First-principles data

PBEsol on r2SCAN+rVV10 geometries predicts that a vacuum-separated Hf0.5Zr0.5O2 (-111) slab containing 6 cation layers and constructed from the monoclinic structure (space group P21/c) (Hf and Zr in alternate planes, bare, doped with 2 Y for Hf and 1 O vacancy per 44 Å² cell, dopants in the middle layers) (remark: not checked against measurements) has an energy of solution of cubic bixbyite Y2O3 with formation of monoclinic HfO2 of 0.698 eV per Y and an abs. change in face-to-face E_vac offset (doped vs. undoped) of 0.38 eV.
one-shot HSE06 on r2SCAN+rVV10 orbitals and geometries predicts that a slab model of the orthorhombic Pca21 HfO2 (100) surface (free-standing, 6 cation layers) (polar axis c, 1×2 cell, bare, doped with 2 Y for Hf and 1 O vacancy per 51 Å² cell, dopants in the middle layers) (remark: not checked against measurements; the doped film is only metastable) has an energy of solution of cubic bixbyite Y2O3 with formation of monoclinic HfO2 of 0.703 eV per Y.